Simulation summary

- amorphous SiO₂ surface at a coverage of 4.1 F atoms per nm², Si atom (bonded to 3 O and C) of intact adsorbed (3-aminopropyl)triethoxysilane, adsorbate coverage of 0.69 per nm²: r²SCAN+rVV10 (remark: one small patch, and a learned potential made the glass; the surface is metastable, as it has a lower form) shortest bond length Si-O 1.63 Å, longest bond length Si-O 1.64 Å, bond length Si-C 1.85 Å, height above the adsorbate-free surface's top heavy atom 0.9 Å